At the r²SCAN level, hexagonal WZnN$_2$ (P6$_3$mc) shows a calculated band gap of 0.16 eV.